At the PET-MAD-S 1.6 (machine-learned potential) level, orthorhombic SrCa2SSe2 (Immm) ((001) in-plane biaxial strain of -3.6%, no out-of-plane cell relaxation) shows a lowest optical phonon frequency at Γ (imaginary shown as negative) of 111.4 1/cm.
At the GGA-PBEsol level, orthorhombic MgZnO2 (Cmmm) (-0.75% biaxial strain parallel to (001)) shows a lowest optical phonon frequency at Γ (imaginary shown as negative) of 65.66 1/cm, a direction-averaged lattice contribution to the thermal conductivity at 300 K of 25.78 W/mK and a directionally averaged lattice thermal conductivity at 300 K without isotope scattering of 27.36 W/mK.